formula, system, method, remark, thermodynamic transition level ε(+1/-1) relative to the valence band maximum at a hydrostatic volumetric strain of -1.5% [eV], thermodynamic transition level ε(+1/-1) relative to the valence band maximum at a hydrostatic volumetric strain of +1.5% [eV], (+1/-1) charge transition level above the VBM at -2% biaxial strain in the (001) plane [eV], (+1/-1) charge transition level above the VBM at +2% biaxial strain in the (001) plane [eV], "defect level E(+1/-1) − Ev in the most stable orientation, uniaxially stressed along [100] to -1% strain [eV]", "defect level E(+1/-1) − Ev in the most stable orientation, uniaxially stressed along [100] to +1% strain [eV]"
hexagonal La2O3, "substitutional Zr on the La site, in its lowest form at each charge", HSE, not checked against measurements, 4.838, 4.757, 4.870, 4.628, 4.783, 4.757